[LDA] hexagonal Re1 S4 Ti1 [P6̄m2]: magnetic moment = 0.00 μB per atom
[PET-OMat-S (machine-learned potential)] monoclinic Co2 Ni3 Si10 [C2/m], ε_biax = -1% in the (001) plane: energy relative to the unstrained structure = 1.607 meV per atom, average of the two in-plane principal stresses (tension taken as positive) = -1.944 GPa
[PBEsol] tetragonal Si1 Ta2 [I4/mcm], ε_biax = +1.5% in the (100) plane: lattice parameter c = 5.113 Å, density ρ = 13.42 g/cc, avg. NN distance rNN = 2.604 Å, smallest first-neighbour distance of silicon = 2.557 Å, largest Si–ligand distance in the first coordination shell = 2.634 Å, ε⊥ (normal to the (100) plane) = -1.416 %; vs experiment: unstrained Si1 Ta2 (Al2Cu type, I4/mcm): density 13.56 g/cm³; unstrained Si1 Ta2 (Al2Cu type, tetragonal, I4/mcm): a = 6.157, c = 5.039 Å
[CHGNet 0.3.0 (machine-learned potential)] trigonal N2 Ru1 Ta1 [P3m1], at 10 GPa: cell volume per atom = 11.0 Å^3/atom